DFT results

When BiSn$_{6}$Au$_{3}$Sb$_{2}$ (C2/m) is calculated with optB86b-vdW (remark: doubtful: it includes the strain energy of another functional's geometry), the mixing enthalpy with respect to R$\bar{3}$m AuSn$_{2}$Sb and R$\bar{3}$m AuSn$_{2}$Bi is 0.757 meV/atom.